a-InGaZnO (In:Ga:Zn = 1:3:6), O atom (bonded to 4 Zn; 3.98 Å from the defect) at an O vacancy holding one H (charge +1; as H on metal; the missing O was bonded to 1 Ga and 2 Zn; nearest metals Zn at 1.8 Å, Ga at 1.8 Å, Ga at 2.8 Å, Zn at 2.9 Å and Zn at 3.4 Å) by LAK on r2SCAN geometries (remark: such values missed their lab check; a learned potential made the glass) -> C_Q(¹⁷O) 2.80 MHz